Simulation summary

Pb2SiS4 [Ama2] by HSE06 (remark: without LO-TO splitting) => ω_max(Γ) 524 cm^-1
MgPd5 [P-62m] by SevenNet-0 (machine-learned potential) (remark: without LO-TO splitting) => ω_max(Γ) 206 cm^-1